Crystal, Space group, Case, Method, Remark, Result
Si2(a) → 2 Si(a) over Ru(10-15), -, -, harmonic transition-state theory on optB88-vdW//rev-vdW-DF2, the same calculation in rev-vdW-DF2 missed its lab check on barriers; an adsorbate's atoms are at most weakly bonded to each other, log10 kf(200 °C) in s⁻¹ 6.2; log10 kf(300 °C) in s⁻¹ 7.3; log10 kf(400 °C) in s⁻¹ 8.2
SiGe (F-43m) with 6.25% of the Si atoms replaced by N (1.5×10²¹ cm⁻³), -, "ordered alloy, periodic array of neutral dopants, at the undoped r2SCAN lattice, no spin-orbit coupling", LAK on r2SCAN geometries, not checked against measurements, doping-induced valence band edge shift (aligned at the host cores) -0.102 eV; unfolded weight at the valence band edge Ev 88 %; proportion of the VBM wavefunction residing on N 3.4 %; valence-band-edge spin splitting ΔEv (minority − majority) 0.009 eV
barium copper arsenide BaCuAs, "P6_3/mmc, no. 194", r2SCAN structure, r2SCAN + SOC + Boltzmann transport with a constant mean free path, "not checked against measurements; without dispersion, so weakly bound layers or chains may lie too far apart; its Fermi surface is small, so slight doping could change this greatly; it has a gap, or nearly one, in some functional, so may be no metal", transverse orbital magnetoresistance ratio averaged over three axes for field times mean free path of 100 T nm 2.9 %; transverse orbital magnetoresistance ratio averaged over three axes for field times mean free path of 1000 T nm 200 %; orbital LMR at B × MFP = 100 T nm (mean of three axes) 0.099 %; orbital LMR at B × MFP = 1000 T nm (mean of three axes) 1.7 %
substitutional N on the O site in amorphous In-Ga-O (In:Ga = 1:5), -, "at an O site originally bonded to Ga at 1.84 Å, Ga at 1.84 Å, Ga at 1.92 Å", HSE06, "a learned potential made the glass; not checked against measurements, and a related check on crystals missed; one site in one model; includes a lasting rearrangement of the glass", E(-/+) - E_VBM 2.18 eV